Simulation summary

With r2SCAN+rVV10, we obtain for orthorhombic Cr2Se2ClI [Pmm2] (remark: doubtful) a mean electron mass of 0.58 m_e. Calculations on trigonal Yb2O2S [P-3m1] (pressure: 12 GPa) with r2SCAN meta-GGA yield a mean electron mass of 0.64 m_e. With GGA-PBEsol, we obtain for scheelite LuNbO4 [I4_1/a] (under biaxial strain of +0.8% in the (001) plane) a mean electron mass of 2.04 m_e. With r2SCAN+D3(BJ), we obtain for monoclinic C6F4I2 [P2_1/c] (under biaxial strain of +1% in the (001) plane) a mean electron mass of 0.78 m_e. With r2SCAN meta-GGA, we obtain for tetragonal Cs2CuBrCl6 [I4/mmm] ([001], [100] shear strain component = +1.5%) a mean electron mass of 0.41 m_e. With HSE06 hybrid DFT, we obtain for tetragonal Al3B2P5 [I-4m2] a mean electron mass of 0.35 m_e. Calculations on AgCl [R3m] with r2SCAN meta-GGA yield a mean electron mass of 0.32 m_e. Experiment gives AgCl (Fm-3m) an electron mass of 0.431 m_e (polaron mass, low temperature, cyclotron resonance). Calculations on tetragonal Ca4Bi2O [I4/mmm] (under uniaxial strain of +1.5% in the [100] direction) with r2SCAN meta-GGA yield a mean electron mass of 0.24 m_e. Calculations on triclinic Pb4H6Cl10Si4 [P-1] ([100] axis strained by -3.6%, remaining dimensions unchanged) with DFT-LDA yield a mean electron mass of 1.12 m_e. With GGA-PBEsol, we obtain for monoclinic Cu3AgZn2Si2Se8 [C2] a mean electron mass of 0.06 m_e. With GGA-PBEsol, we obtain for trigonal Pb2Zn2SSe3 [P3m1] a mean electron mass of 0.37 m_e. With r2SCAN meta-GGA, we obtain for monoclinic V2O5 [C2/c] (in the Ta2O5 lattice) a mean electron mass of 1.99 m_e. With rev-vdW-DF2, we obtain for OCl2 [I41/amd] (at 1 GPa) a mean electron mass of 0.59 m_e. Calculations on triclinic Cs2AlInC4O12 [P-1] with HSE06 hybrid DFT (remark: doubtful) yield a mean electron mass of 1.03 m_e. With HSE06 hybrid DFT, we obtain for α-BiFeO3 (under biaxial strain of +2% in the (11-20) plane) a mean electron mass of 2.39 m_e. With r2SCAN meta-GGA, we obtain for Ag2TaPO6 [C2/m] a mean electron mass of 0.57 m_e. Calculations on monoclinic Ag2Cr2O7 [C2/m] with GGA-PBEsol (remark: doubtful) yield a mean electron mass of 1.16 m_e. Calculations on cubic Sr3NiO4 [Pm-3m] (in the Sr3PbO4 lattice) with TASK (remark: doubtful) yield a mean electron mass of 1.49 m_e. Calculations on monoclinic In3Al2P3As2 [Cm] with GGA-PBEsol yield a mean electron mass of 0.08 m_e. Calculations on Ba2CoZnO2S2 [P3m1] (+1.2% biaxial strain in the (0001) plane) with GGA-PBEsol (remark: doubtful: the gap is so narrow that the bands may be inverted) yield a mean electron mass of 6.35 m_e. With LAK, we obtain for trigonal Al2B6N5P3 [P3m1] a mean electron mass of 0.68 m_e. Calculations on monoclinic SrMoWS6 [C2/m] with r2SCAN meta-GGA yield a mean electron mass of 0.60 m_e. Calculations on triclinic C22H2F10O2Se3 [P-1] with rVV10 (remark: doubtful) yield a mean electron mass of 7.74 m_e. Calculations on Si2H2Cl4 [P21/c] with r2SCAN+rVV10 (remark: doubtful) yield a mean electron mass of 1.83 m_e.